r2SCAN gives the (001) surface of LaRhSi3 (I4mm) (Rh-terminated, with 2 Si beneath) a work function of 4.5 eV. r2SCAN predicts that the (0001) surface of Sc4Ir3Zn (R-3m) (Zn-terminated, with Sc beneath) has a work function of 3.8 eV. r2SCAN gives the (100) surface of MgZr2Ti (P4/mmm) (terminated by 2 Zr, with MgTi beneath) a work function of 3.3 eV. r2SCAN gives the (110) surface of Sr5Ta5O17 (Pnnm) (ending in O over O, O, Sr (out of SrO), O, Sr, TaO, TaO2 and SrO) a work function of 3.5 eV. r2SCAN predicts that the (110) surface of Y5Ni2Bi (I4/mcm) (terminated by 2 Y, with Ni beneath) has a work function of 3.0 eV. r2SCAN predicts that the (100) surface of HoAu (Pm-3m) (Au-terminated, with Ho beneath) has a work function of 4.4 eV. r2SCAN predicts that the (0001) surface of NiRh3Ga2 (P-3m1) (Ga-terminated, with Rh beneath) has a work function of 4.7 eV. r2SCAN predicts that the (103) surface of Y4In2O (I4/mmm) (YO-terminated, with In beneath) has a work function of 3.1 eV. r2SCAN gives the (100) surface of Co2FeGa (Fm-3m) (ending in FeGa over 2 Co) a work function of 3.9 eV. r2SCAN gives the (101) surface of BaMgZn2Al (I-4m2) (Ba-terminated, with Al beneath) a work function of 2.0 eV. r2SCAN gives the (110) surface of Fe5Ir (Cmmm) (terminated by a half-occupied layer of Fe, with Fe, Fe and Ir beneath) a work function of 4.0 eV. r2SCAN gives the (001) surface of MnFeCo6 (Amm2) (FeCo3-terminated, with MnCo3 beneath) a work function of 4.9 eV. r2SCAN gives the (110) surface of Ca5InAl2 (I4/mcm) (terminated by 2 Ca, with Ca2In2 beneath) a work function of 3.0 eV. r2SCAN gives the (001) surface of Zr4CuP (P4/mcc) (terminated by 4 Zr, with CuP beneath) a work function of 3.9 eV. r2SCAN predicts that the (110) surface of MgHf2In3 (Cmmm) (In-terminated, with In and Hf beneath) has a work function of 4.3 eV. r2SCAN predicts that the (111) surface of B20 CoSi (P213) (ending in half a plane of Si over 3 Co) has a work function of 5.0 eV. When CoSi (P213) is measured, the work function is 4.87 eV (polycrystal). r2SCAN gives the (10-11) surface of P3-NaVS2 (S-terminated, with V beneath) a work function of 5.2 eV. r2SCAN predicts that the (103) surface of Y3Ni4B4C3 (I4/mmm) (Y-terminated, with Y and Ni beneath) has a work function of 2.6 eV. r2SCAN predicts that the (0001) surface of ThPtIn (P-62m) (Th3Pt-terminated, with Pt2In3 beneath) has a work function of 3.3 eV. r2SCAN gives the (100) surface of Ni3Sn (Pmmn) (ending in Ni3Sn over Ni3Sn) a work function of 4.8 eV. r2SCAN gives the (101) surface of Mg7In (I4/mmm) (Mg-terminated, with Mg, Mg, Mg, Mg, Mg and Mg beneath) a work function of 3.6 eV. r2SCAN predicts that the (001) surface of Y3Ag2Al3 (Cmcm) (YAl-terminated, with Y beneath) has a work function of 3.3 eV. r2SCAN gives the (111) surface of LuNi2O4 (Fd-3m) (terminated by a half-occupied layer of Ni, with O beneath) a work function of 4.8 eV. r2SCAN predicts that the (11-20) surface of Sr3BiO6 (R-3) (terminated by O (out of SrO), with O, 2 Sr, O, O, Sr, O, SrO and 2 O beneath) has a work function of 4.4 eV. r2SCAN gives the (100) surface of Ti5N2 (C2/c) (Ti-terminated, with N beneath) a work function of 3.0 eV. r2SCAN predicts that the (101) surface of Ca5Zn3 (I4/mcm) (ending in half a plane of Ca over Ca and Zn) has a work function of 2.7 eV. r2SCAN predicts that the (001) surface of SrMo6Se4S4 (P1) (terminated by a half-occupied layer of Sr, with Se and MoSeS beneath) has a work function of 4.0 eV. r2SCAN gives the (11-20) surface of TbCo3B2 (P6/mmm) (TbCoB2-terminated, with 2 Co beneath) a work function of 3.2 eV. r2SCAN predicts that the (010) surface of YMoB4 (Pbam) (ending in B over B and Y) has a work function of 4.3 eV. r2SCAN predicts that the (0001) surface of La5Ti4O15 (P-3c1) (La-terminated, with 3 O beneath) has a work function of 2.0 eV. r2SCAN predicts that the (10-11) surface of Hf9Mo4Si (P63/mmc) (terminated by a half-occupied layer of Mo, with Hf beneath) has a work function of 3.9 eV. r2SCAN+rVV10 gives the (110) surface of Cu2HgSnTe3S (Cm) (Hg-terminated, with Te beneath) a work function of 4.9 eV.